{"formula": "Cr2Rh3Zn", "sg": "P4/mmm", "case": "(101) surface, 8.5 Å film", "xc": "r²SCAN", "net magnetization [μB/atom]": 1.07}
{"formula": "Zn4SSe3", "sg": "Cm", "xc": "r²SCAN", "calculated largest gap near EF [eV]": 1.974, "calculated energy separation between the highest filled and lowest empty states [eV]": 1.974}
{"formula": "(100)-oriented ScPt2Zn surface", "sg": "I-4m2", "case": "5.7 Å thin film", "xc": "WC", "density of electronic states g(E) within roughly 0.2 eV on either side of the Fermi level [states/eV per atom]": 0.705}
{"formula": "Rb2TeO2F4", "sg": "C2/m", "xc": "PBEsol", "compression modulus [GPa]": 23}
{"formula": "Ba5Sr4Ca4", "sg": "P-1", "case": "La dopant on a Sr site (La_Sr), substitution level 1/8", "xc": "PBEsol", "density of electronic states g(E) within roughly 0.4 eV on either side of the Fermi level [states/eV per atom]": 1.439}
{"formula": "Ga6P5As", "sg": "P31m", "case": "N dopant on a P site (N_P) (site 1 of 2), substitution level 1/15", "xc": "PBEsol", "calculated largest gap near EF [eV]": 0.564, "calculated energy separation between the highest filled and lowest empty states [eV]": 0.564}
{"formula": "TaZn3", "sg": "P4/mmm", "xc": "LDA", "density of electronic states g(E) within roughly 0.4 eV on either side of the Fermi level [states/eV per atom]": 0.265}
{"formula": "Au5In2", "sg": "C2/c", "case": "(110) surface, 9.6 Å film", "xc": "HISS", "density of electronic states g(E) within roughly 0.2 eV on either side of the Fermi level [states/eV per atom]": 0.251}
{"formula": "TaMnNi6", "sg": "P4/mmm", "xc": "BEEF-vdW", "E_form [eV atom⁻¹]": -0.25}
{"formula": "Ba2MgSbO6", "sg": "Fm-3m", "case": "Bi dopant on a Sb site (Bi_Sb), substitution level 1/4", "xc": "r²SCAN", "remark": "doubtful", "substitution energy E_sub [eV]": 2.96}
{"formula": "GaAl3As3Sb", "sg": "P3m1", "case": "(11-20) surface, 10.2 Å film", "xc": "MS-PBEl", "electron affinity [eV]": 3.80}
{"formula": "PdCuSn2", "sg": "P-3m1", "xc": "PBEsol", "remark": "without LO-TO splitting", "maximum zone-center phonon frequency (no LO-TO splitting) [cm^-1]": 223}
{"formula": "FeAlGe", "sg": "I4mm", "case": "neutral Al-on-Fe antisite (Al_Fe), periodic cell with 27 atoms", "xc": "PBEsol", "density of electronic states g(E) within roughly 0.4 eV on either side of the Fermi level [states/eV per atom]": 0.445, "spin polarization ratio near the Fermi energy [%]": -9.39, "total magnetic moment per cell [μ_B]": 8.92, "maximum atom-resolved spin moment [μ_B]": 1.223}
{"formula": "(0001)-oriented Ir2In3 surface", "sg": "P-3m1", "case": "11.0 Å thin film", "xc": "PBEsol", "specific surface energy [J/m²]": 1.14}
{"formula": "Si2SeS", "sg": "P1", "xc": "r²SCAN+rVV10", "electron effective mass m* [m0]": 0.34}
{"formula": "TbTl3", "sg": "Pm-3m", "xc": "PBEsol", "remark": "not the ground state", "E_form [eV atom⁻¹]": -0.32, "experiment": "formation enthalpy -34.08 kcal/mol (AuCu3 type, 298 K, DTA)"}
{"formula": "(11-20)-oriented Mg2Cd2S3Te surface", "sg": "P3m1", "case": "4.2 Å thin film", "xc": "HSE06", "calculated Eg^dir [eV]": 3.562}
{"formula": "Sc2RuIr", "case": "(110) surface slab, thickness ≈ 9 Å, Co substituted for the outermost Ir", "xc": "PBEsol", "calculated VBM–CBM gap [eV]": 0.00}
{"formula": "La2AsSb", "sg": "R-3m", "case": "Sn substituting for Sb, 1 in 7", "xc": "r²SCAN", "density of electronic states g(E) within roughly 0.4 eV on either side of the Fermi level [states/eV per atom]": 0.300}
{"formula": "ZrTa5Ru6", "sg": "P2/m", "xc": "PET-MAD-S 1.6 (machine-learned potential)", "lowest optical-branch frequency at the BZ center (negative for an imaginary mode) [cm^-1]": 65.52}
{"formula": "(100)-oriented Co3Si surface", "sg": "Pmmn", "case": "7.9 Å thin film", "xc": "HSE06", "calculated VBM–CBM gap [eV]": 0.00, "experiment": "bulk Co3Si (phase not stated): band gap 0 eV (metallic, no gap)"}
{"formula": "Pd2InSb", "sg": "P-6m2", "xc": "HSE06", "density of electronic states g(E) within roughly 0.4 eV on either side of the Fermi level [states/eV per atom]": 0.404}
{"formula": "Sr3V2AsO7", "sg": "Cm", "case": "far configuration", "xc": "r²SCAN+D3(BJ)-ATM", "remark": "doubtful: the reference from which the result counts may be unsound", "pair binding energy (negative = bound) [eV]": -0.240}
{"formula": "(10-10)-oriented Sc2Co3Si surface", "sg": "P6_3/mmc", "case": "4.3 Å thin film", "xc": "r²SCAN", "remark": "doubtful", "spin polarization ratio near the Fermi energy [%]": -31.98}